DFT results

BaVI4 (space group P2/m) (all spins aligned parallel) was studied in WC, where its highest spin magnetic moment among all atomic sites equals 2.598 μB.
C14H24N2NiO15P4 (space group C2/c) (under 4 GPa) was studied in rVV10, where its highest spin magnetic moment among all atomic sites equals 1.582 μB.